DFT results

[RPBE on rescaled rev-vdW-DF2 geometries] Rh(100) with one top-layer Rh atom replaced by Hf (remark: the same calculation in rev-vdW-DF2 missed its lab check on pure metals): E_sub (Hf replacing Rh, solid Hf and Rh as references) = -2.36 eV, impurity segregation energy, E(this site) − E(same site type 3.7 Å deep) = -0.11 eV